Calculations on the dissociation of adsorbed N2H4 into 2 adsorbed NH2 on Ru(0001) at a Cp precoverage of 1.3 nm⁻² (1.59 nm² cell) with rev-vdW-DF2 (remark: this method missed its lab check on clean surfaces' barriers) yield a forward activation barrier from the adsorbed reactant of 0.31 eV and an E_a,rev (from separately adsorbed products) of 2.16 eV. Calculations on H2(ads) → 2 H(ads) on Mo(110) with 10.7 preadsorbed H atoms per nm² (1.12 nm² cell) with r2SCAN+rVV10//rev-vdW-DF2 (remark: the same calculation in rev-vdW-DF2 missed its lab check on clean surfaces' barriers; it may split as it lands; the top lies below the separated reactants or products) yield a forward activation barrier from the adsorbed reactant of -0.04 eV.